According to r2SCAN+rVV10, HfP (hafnium phosphide) (P-6m2) has a magnetization M of 0.38 μB/atom. According to r²SCAN, the LiY3Zn2(11-21) surface (P-3m1) has a specific surface energy of 1.13 J/m^2. At the r²SCAN level, Ag18RhN6Se5O18 (P1) shows a crystallographic density Dx of 6.59 g/cc, an E_compound − E_competing phases of 363 meV/atom and a crystal binding energy relative to isolated atoms of 3.18 eV per atom. According to r²SCAN, Pd6BiSb (Pmma) has a shear modulus of 25 GPa and a Young modulus of 71 GPa.